Computed values

We ran HSE06 on r²SCAN+rVV10 geometries on P21/c-phase HfO2 doped with yttrium (6.25% of cations), with oxygen vacancies on 1.56% of oxygen sites for charge compensation and on another 3.12% without compensation (no applied stress, one SQS realization with cell contents Hf30Y2O61) (remark: not checked against measurements; an electronic state is unsure) and found that its ΔE_HOMO relative to the polar Pca2_1 phase, aligned at the anions is -0.07 eV and its E_CBM − E_CBM(polar Pca21 phase), aligned at the anions is -0.02 eV.

We ran ωB97M-V/SMD//B3LYP-D4 with no outer waters on [Pt(H2O)4]2+ (solvent: water) (singlet with a square-planar ligand arrangement) and found that its Pt–OH2 Wiberg bond index is 0.38.

We ran rev-vdW-DF2 on the reaction NHN* → NH* + N* on Rh(211) (remark: not checked against measurements) and found that its surface reaction energy ΔE, each adsorbate in its own cell is -0.92 eV.

We ran ωB97M-V/SMD//B3LYP-D4 on Ge–O hydrolysis (cluster: Ge(OH)3-OGeH3, model for: GeO2, reagent and solvent: water) (associative pathway in pure water, 3 extra explicit H2O) (remark: this method missed its lab check) and found that its relative electronic energy of the pre-reactive complex (separated reactants set to zero) is -46.4 kJ mol⁻¹, its electronic energy change from the separated reactants to the first transition state (forming the Ge-O bond) is -27.2 kJ mol⁻¹, its ΔE_elec of the first intermediate (adduct) vs. separated reactants is -28.2 kJ mol⁻¹, its electronic energy of TS2 (2 H transfers) relative to the separated reactants is 6.2 kJ mol⁻¹, its electronic energy of the adduct intermediate IM2 with respect to the separated reactants is 0.0 kJ mol⁻¹ and its TS3 electronic energy (H transfer, vs. free reactants) is 3.2 kJ mol⁻¹.

We ran r²SCAN+rVV10//rev-vdW-DF2 on NH2 adsorbed on Ru(10-11) (in-plane cell area 0.93 nm²) and found that its adlayer formation energy per adsorbate at 1.1/nm², with gaseous NH3 and H2 as reference states is -1.08 eV, its adlayer formation energy per adsorbate at 4.3/nm², with gaseous NH3 and H2 as reference states is -1.06 eV, its adlayer formation energy per adsorbate at 7.6/nm², with gaseous NH3 and H2 as reference states is -0.90 eV, its adlayer formation energy per adsorbate at 9.7/nm², with gaseous NH3 and H2 as reference states is -0.84 eV, its adlayer formation energy per adsorbate at 10.8/nm², with gaseous NH3 and H2 as reference states is -0.71 eV and its adlayer formation energy per adsorbate at 11.9/nm², with gaseous NH3 and H2 as reference states is -0.54 eV.

We ran r²SCAN on an O atom (neighbours Ga at 1.82 Å (which has 3 O), Ga at 1.83 Å (4 O); 2.67 Å from the defect) at an O vacancy (charge +1; the missing O was bonded to 2 Ga and 1 Zn; nearest metals Ga at 1.6 Å, Ga at 1.9 Å, Zn at 2.1 Å, Zn at 3.8 Å and Ga at 3.8 Å) in amorphous In-Ga-Zn oxide (In:Ga:Zn = 1:3:2) (remark: not checked against measurements; a learned potential made the glass; this form is never the stable one in HSE06) and found that its contact hyperfine parameter for O-17 is -46.5 MHz, its ¹⁷O hyperfine coupling A_xx (smallest-magnitude principal value) is -30.9 MHz, its intermediate-magnitude ¹⁷O A-tensor principal component is -31.4 MHz and its principal value of A(¹⁷O) with the largest magnitude is -77.3 MHz.

We ran HSE06-D3(BJ)//r²SCAN+rVV10 on the reaction O-H* + O-Hf(NEtMe)3* → (O)2Hf(NEtMe)2* + HNEtMe (later ligand exchange; following O-H* + Hf(NEtMe)4 → O-Hf(NEtMe)3* + HNEtMe; the grafted Hf is bonded to one O and two OH of the surface) on α-phase Al2O3(0001) surface after hydroxylation, with an areal density of bridging OH of 15.3 nm⁻² (A = 1.37 nm² per surface cell) (remark: r2SCAN+rVV10 missed its lab check on barriers) and found that its barrier height is 0.02 eV, its energy barrier of the reverse surface reaction, from adsorbed products is 0.26 eV and its overall activation energy, largest rise from any state to a later one, with desorption included is 0.95 eV.

We ran LDA on wz-AlN with a cation-site Gd concentration of 8.33% ((0001) epitaxial film, -2% biaxial strain, alloy modeled by one Al44Gd4N48 SQS) (remark: the same calculation in r2SCAN+rVV10 missed its lab check) and found that its ε_∞ perpendicular to c is 4.82 and its high-frequency dielectric constant parallel to the c axis is 5.03.